{"formula": "Ca3La3Pd4", "sg": "C2", "xc": "r²SCAN", "density of electronic states g(E) within roughly 0.4 eV on either side of the Fermi level [states/eV per atom]": 0.727}